DFT results

Crystal & Space group & Case & Functional & Remark & Result \\
\hline
α-cristobalite SiO2(101) with 4.9 single silanols per nm² & - & N atom (in a molecule with no bond to the surface; bonded to 2 H and C; accepting an H bond from O, donating an H bond to O) of intact adsorbed ethylenediamine, coverage 0.61 per nm² & PBEsol ΔSCF on r2SCAN+rVV10 geometries & not checked against measurements & core-level N 1s binding-energy shift (relative to N bonded to 2 H and C in gaseous ethylenediamine, a mean over 2 such atoms) 0.34 eV \\
4H-SiC & P6$_3$mc & F atom occupying a C lattice site paired with a Ti atom occupying a Si lattice site, 4H polytype, charge -1, on the C site with 4 Si at 1.89 Å and the Si site with 4 C at 1.89 to 1.90 Å, atom: Ti with 3 C at 2.00 to 2.13 Å and 1 F at 2.04 Å, part of the defect & PBEsol ΔSCF on r2SCAN geometries & such values missed their lab check, which had only other elements; less sure, as charge may have moved towards the hole & Ti 2p XPS chemical shift vs. Ti on the Si site (q = 0) -0.95 eV \\
β-Si$_3$N$_4$ & - & P atom occupying a Si lattice site paired with a P atom occupying a Si lattice site, total magnetization (μB): 1 for q = +1, 0 for q = 0, metastable minimum for q = +1 & HSE06 & it has rearranged away from the named sites; one charge is never the lowest (negative U); such values missed their lab check & luminescence band width at 0 K for capture of an electron by the defect with charge +1 0.72 eV \\
F-covered AlN(0001) (3 F per 4 topmost Al) & - & surface Al atom (bonded to 3 N; 2.1 Å below the adsorbate-free surface's top heavy atom) beside reacted GaMe3 (split into C2H6Ga (on Al and F) and CH3 (on Al)), adsorbate coverage of 1.00 per nm² & r2SCAN+rVV10 & the slab has an unscreened polarization field; other products may be lower & shortest Al–N bond length 1.82 Å; d$_{max}$(Al–N) 1.83 Å \\